{"formula": "AlGa2P3", "sg": "P3m1", "xc": "HSE06@PBE", "theoretical bandgap energy [eV]": 2.25}
{"formula": "Cs2SnBr3I3", "sg": "Fmm2", "case": "-1.2% biaxial strain in the (100) plane", "xc": "GGA-PBE", "lattice parameter along the a axis [Å]": 11.76, "cell length b [Å]": 11.57, "lattice parameter c [Å]": 11.63, "ρ_calc [g/cm^3]": 4.218, "mean nearest-neighbour distance [Å]": 3.060, "shortest bond length from Br to its first coordination sphere [Å]": 2.662}
{"formula": "Ti2PbSrO6", "sg": "Imm2", "case": "-1.5% uniaxial strain along [001]", "xc": "GGA-PBE", "electron band mass [m0]": 0.77}
{"formula": "NbVO4", "sg": "Cmmm", "xc": "r²SCAN", "magnetic moment [μ_B/atom]": 0.32}
{"formula": "GeTaCSn", "sg": "P3m1", "xc": "rev-vdW-DF2", "E_f [eV atom⁻¹]": 0.34}
{"formula": "AlSc4N5", "sg": "R-3m", "case": "-0.5% uniaxial strain along [11-20]", "xc": "GGA-PBE", "energy relative to the unstrained structure [meV per atom]": 0.335, "uniaxial stress (tension positive) [GPa]": -1.813}
{"formula": "NiFeW4B4", "sg": "C2/m", "case": "-1.5% biaxial strain in the (100) plane", "xc": "GGA-PBEsol", "average DOS within approximately ±0.2 eV of the Fermi level [states/eV per atom]": 0.379, "energy relative to the unstrained structure [meV per atom]": 10.31, "mean in-plane stress σ∥ (positive = tensile) [GPa]": -10.88}
{"formula": "MoNb3S7Se", "sg": "P3m1", "case": "+1% biaxial strain in the (0001) plane", "xc": "PBE+D3(BJ)", "remark": "doubtful", "average DOS within approximately ±0.4 eV of the Fermi level [states/eV per atom]": 0.540}
{"formula": "Cr2YLaO6", "sg": "R3", "case": "-1% uniaxial strain along [0001]", "xc": "GGA-PBEsol", "theoretical lowest direct bandgap [eV]": 1.577}
{"formula": "In2GaN3", "sg": "Cmc21", "xc": "GGA-PBE", "remark": "doubtful: it includes the strain energy of another functional's geometry", "E_f [eV atom⁻¹]": -0.18}
{"formula": "GaBaLiF6", "sg": "P-31c", "case": "+0.5% uniaxial strain along [0001]", "xc": "GGA-PBE", "lattice parameter along the a axis [Å]": 5.318, "lattice parameter c [Å]": 11.24, "ρ_calc [g/cm^3]": 3.958, "mean nearest-neighbour distance [Å]": 2.027, "shortest bond length from Ga to its first coordination sphere [Å]": 1.933, "longest Ga–X distance (X = first-shell neighbor) [Å]": 1.933}
{"formula": "Al2CuCo", "sg": "P4/mmm", "case": "-1.5% uniaxial strain along [001]", "xc": "GGA-PBE", "mean transverse strain ε_trans [%]": 0.594}
{"formula": "anatase-type zirconia", "xc": "PBE0@PBE", "theoretical bandgap energy [eV]": 6.61, "measured": "ZrO2 (phase not stated): band gap 5.8 eV"}
{"formula": "TeBr2", "sg": "P42/mnm", "case": "on the lattice of TeI2", "xc": "HSE06", "theoretical lowest direct bandgap [eV]": 1.139}
{"formula": "bismuth monochloride", "sg": "C2/m", "xc": "r²SCAN+D3(BJ)", "electron band mass [m0]": 0.21}
{"formula": "InAl2", "sg": "I4/mmm", "case": "at 4 GPa", "xc": "r²SCAN", "mean Fermi velocity ⟨vF⟩ [10⁵ m/s]": 13.64}